Calculated properties

r²SCAN gives CaZrPbO5 (P-1) a static permittivity of 31. r²SCAN predicts that KTlI2 (R3m) (+3% uniaxial strain parallel to [11-20]) has a static permittivity of 10. GGA-PBEsol predicts that Mg2Cd3ZnSe6 (P-4m2) (remark: doubtful) has a static permittivity of 10. r²SCAN+D3(BJ)-ATM predicts that Mg4SiGeO8 (I-4) has a static permittivity of 9.